Calculated properties

With rev-vdW-DF2, we obtain for a neutral Te-on-W antisite in WMoSe2Te2 (P3m1) (24-atom cell, from the pure elements) a formation energy of 3.52 eV. Calculations on a neutral O monovacancy (site 2 of 4) in BaSrTi<sub>2</sub>O<sub>6</sub> (#8) (relative to the pure elements, supercell of 30 atoms) with PBEsol yield a formation energy of 5.27 eV. With PBE, we obtain for a neutral Sb vacancy in KSbS2 (C2/c) (32-atom cell, from the pure elements) a formation energy of 2.35 eV. Calculations on a neutral Hg antisite on the S site in wurtzite HgS (S-rich environment, 36 atoms per supercell) with PBEsol (remark: doubtful) yield a formation energy of 2.33 eV. With LDA, we obtain for a neutral N vacancy (next to 1 Si) in Sn3Si3N8 (P-6) (28-atom cell, from the pure elements) (remark: doubtful: it includes the strain energy of another functional's geometry) a formation energy of 2.21 eV. Calculations on a neutral Al monovacancy in Al<sub>2</sub>PAs (#115) (relative to the pure elements, supercell of 32 atoms) with PET-OMat-S+D3(BJ) (machine-learned potential) yield a formation energy of 4.64 eV. With PBE, we obtain for a neutral Si vacancy (next to 4 Si) in Si7Ge (P-43m) (32-atom cell, Si-rich) a formation energy of 3.45 eV. Calculations on a neutral Sb antisite on the Al site in Ga<sub>2</sub>AlP<sub>2</sub>Sb (#156) (relative to the pure elements, supercell of 24 atoms) with PBE+D3(BJ) (remark: doubtful: it includes the strain energy of another functional's geometry) yield a formation energy of 2.66 eV. Calculations on a neutral Cr antisite on the Nb site (site 2 of 2) in CrNb<sub>3</sub>S<sub>6</sub> (#182) (relative to the pure elements, supercell of 40 atoms) with SevenNet-0 (machine-learned potential) yield a formation energy of 2.05 eV. Calculations on a neutral Te monovacancy (site 2 of 2) in InTe (#160) (In-rich chemical potentials, 28 atoms per supercell, biaxial ε<sub>∥</sub> = +1.2% in (0001)) with SCAN (remark: doubtful: it includes the strain energy of another functional's geometry) yield a formation energy of 1.37 eV. Calculations on a neutral Te antisite on the S site (site 3 of 3) in Bi<sub>2</sub>Sb<sub>2</sub>S<sub>3</sub>Te<sub>3</sub> (#8) (relative to the pure elements, supercell of 30 atoms) with rev-vdW-DF2 yield a formation energy of 0.45 eV. Calculations on a neutral Ge antisite on the Si site (next to 1 Mo, 5 Si and 4 W) in W<sub>2</sub>MoGeSi<sub>5</sub> (#8) (relative to the pure elements, supercell of 27 atoms) with PBEsol yield a formation energy of 0.69 eV.